First-principles data

At the AM05 level, V₅Ba₅O₁₄ (P3̄m1, no. 164) shows a density of states within about 0.4 eV of the Fermi energy of 0.382 states/eV per atom, a spin polarization near the Fermi level of 40.48 % and a maximum spin magnetic moment on a single atom of 1.675 μ_B.
At the DFT (r2SCAN) level, ordered Hf₀.₇₅Ti₀.₂₅In₀.₅Al₀.₅ (I4mm, no. 107) shows a density of states within about 0.4 eV of the Fermi energy of 0.637 states/eV per atom, a G_H of 60.81 GPa, a Hill Young's modulus E_H of 154.3 GPa, a mixing enthalpy with respect to P4/mmm Ti₂InAl and P4/mmm Hf₂InAl of 4.851 meV atom⁻¹, a ν (Hill average) of 0.269 and a longitudinal wave velocity of the polycrystalline aggregate of 4.547 km/s.
According to TM, neutral interstitial silicon in PdRhLaSi₂ (I4̄m2, no. 119) (supercell of 25 atoms) has a density of states within about 0.4 eV of the Fermi energy of 0.540 states/eV per atom.
According to DFT (r2SCAN), Pt₆ScMg (P4/mmm, no. 123) has a density of states within about 0.4 eV of the Fermi energy of 0.693 states/eV per atom.
At the DFT (LDA) level, neutral oxygen in an interstitial position in Ga₃ZnZr₂ (R3̄m, no. 166) (supercell of 24 atoms) shows a density of states within about 0.4 eV of the Fermi energy of 0.436 states/eV per atom.
According to hybrid DFT (HSE06), ScCu3Ga2 (P63/mmc) has a density of states within about 0.4 eV of the Fermi energy of 0.290 states/eV per atom.
At the DFT (PBEsol) level, Ni6Cu3Sn2Sb (P-3m1) shows a density of states within about 0.4 eV of the Fermi energy of 0.548 states/eV per atom.
At the DFT (PBEsol) level, arsenic at the silicon position in Lu₅Si₃ (P6₃/mcm, no. 193) (doped with 16.7% arsenic) shows a density of states within about 0.4 eV of the Fermi energy of 0.553 states/eV per atom.
According to r²SCAN+SOC, a neutral vacancy on the scandium sublattice (3-fold site) in Sc₃C₂Sb (P6₃/mmc, no. 194) (supercell of 36 atoms) has a density of states within about 0.4 eV of the Fermi energy of 0.522 states/eV per atom.
At the HISS level, a neutral vacancy on the iron sublattice in Al₅Fe (I4/mcm, no. 140) (supercell of 24 atoms) shows a density of states within about 0.4 eV of the Fermi energy of 0.321 states/eV per atom.
At the r²SCAN+rVV10 level, Mn2AuC (P63/mmc) shows a density of states within about 0.4 eV of the Fermi energy of 0.367 states/eV per atom, a spin polarization near the Fermi level of -44.46 % and a maximum spin magnetic moment on a single atom of 2.821 μ_B.
According to r²SCAN+rVV10, neutral interstitial palladium in Al₆Pd₄Ca (P6̄m2, no. 187) (supercell of 33 atoms) has a density of states within about 0.4 eV of the Fermi energy of 0.308 states/eV per atom.
At the DFT (PBEsol) level, a neutral H interstitial in NbWMo2C2 (P21) (24-atom cell) shows a density of states within about 0.4 eV of the Fermi energy of 0.478 states/eV per atom.
At the r²SCAN+SOC level, a neutral Pt vacancy (site 1 of 4) in Sc2Pt9Zn (P4/mmm) (24-atom cell) shows a density of states within about 0.4 eV of the Fermi energy of 0.688 states/eV per atom.
According to PBEsol+SOC, Zn₃Fe₃Sc₆B₂C (C2/m, no. 12) has a density of states within about 0.4 eV of the Fermi energy of 0.687 states/eV per atom, a maximum spin magnetic moment on a single atom of 0.615 μ_B and a maximum absolute m_orb over all atomic sites of 0.011 μ_B.
According to HSEsol, manganese at the silicon position in Nb₃Si₂ (P4/mbm, no. 127) (substitution level 1/12) has a density of states within about 0.4 eV of the Fermi energy of 0.420 states/eV per atom, a spin polarization near the Fermi level of -12.46 %, a M_tot per cell of 3.198 μ_B and a maximum spin magnetic moment on a single atom of 3.697 μ_B.
At the hybrid DFT (HSE06) level, strontium at the lanthanum position in Al₉LaCa₂ (R3̄m, no. 166) (substitution level 1/4) shows a density of states within about 0.4 eV of the Fermi energy of 0.367 states/eV per atom.
At the DFT (r2SCAN) level, half-Heusler SnAuEr shows a density of states within about 0.4 eV of the Fermi energy of 1.476 states/eV per atom, a spin polarization near the Fermi level of -92.02 % and a maximum spin magnetic moment on a single atom of 2.807 μ_B.
According to DFT (PBEsol), GaRuZrSc (P4mm, no. 99) has a density of states within about 0.4 eV of the Fermi energy of 0.416 states/eV per atom.
At the r²SCAN+SOC level, a neutral vacancy on the molybdenum sublattice in Ru₃Mo₂Si₃Ge₂ (P2/m, no. 10) (supercell of 30 atoms) shows a density of states within about 0.4 eV of the Fermi energy of 0.441 states/eV per atom.
At the DFT (r2SCAN) level, neutral hydrogen in an interstitial position in MoTa₂ (I4/mmm, no. 139) (supercell of 27 atoms) shows a density of states within about 0.4 eV of the Fermi energy of 0.835 states/eV per atom.
At the r²SCAN+D3(BJ) level, Pd₉TiMg₂ (P4/mmm, no. 123) shows a density of states within about 0.4 eV of the Fermi energy of 0.786 states/eV per atom.
At the DFT (PBEsol) level, a neutral vacancy on the germanium sublattice (5-fold site) in Pt₂YGe₂ (P4/nmm, no. 129) (supercell of 30 atoms) shows a density of states within about 0.4 eV of the Fermi energy of 0.518 states/eV per atom.
At the BLYP level, cadmium at the gallium position in Al₃Ga₂NiSc₃ (P31m, no. 157) (substitution level 1/6) shows a density of states within about 0.4 eV of the Fermi energy of 0.374 states/eV per atom.
At the SOGGA level, a neutral Ti vacancy in TiMnCo4 (F-43m) (24-atom cell) shows a density of states within about 0.4 eV of the Fermi energy of 1.187 states/eV per atom, a spin polarization near the Fermi level of -35.25 %, a M_tot per cell of 33.95 μ_B and a maximum spin magnetic moment on a single atom of 3.351 μ_B.
At the DFT (PBEsol) level, neutral carbon in an interstitial position in Au₂Pt (P3̄m1, no. 164) (supercell of 27 atoms) shows a density of states within about 0.4 eV of the Fermi energy of 0.428 states/eV per atom.
At the hybrid DFT (HSE06) level, rhenium at the cobalt position in Co₂B (dicobalt boride) (I4/mcm, no. 140) (substitution level 1/16) shows a density of states within about 0.4 eV of the Fermi energy of 0.168 states/eV per atom, a spin polarization near the Fermi level of 9.99 %, a M_tot per cell of 23.97 μ_B and a maximum spin magnetic moment on a single atom of 1.860 μ_B.
According to DFT (PBEsol), oxygen at the phosphorus position in Pd₂BaP₄ (I4/mmm, no. 139) (substitution level 1/16) has a density of states within about 0.4 eV of the Fermi energy of 0.272 states/eV per atom.
At the hybrid DFT (HSE06) level, a neutral vacancy on the titanium sublattice (site 2 of 2) in ordered Hf₀.₂Ti₀.₈C (C2/m, no. 12) (supercell of 30 atoms) shows a density of states within about 0.4 eV of the Fermi energy of 0.206 states/eV per atom.
At the DFT (r2SCAN) level, gallium at the boron position (3-fold site) in Ru₂B₃ (P6₃/mmc, no. 194) (doped with 2.38% gallium) shows a density of states within about 0.4 eV of the Fermi energy of 0.192 states/eV per atom.
At the DFT (PBEsol) level, platinum at the titanium position (15-fold site) in Mn5Si3-type pentatitanium trisilicide (substitution level 1/20) shows a density of states within about 0.4 eV of the Fermi energy of 0.735 states/eV per atom.
At the PBEsol+D3 level, neutral antisite copper on the phosphorus sublattice in CuSrP (P6̄m2, no. 187) (supercell of 24 atoms) shows a density of states within about 0.4 eV of the Fermi energy of 0.347 states/eV per atom.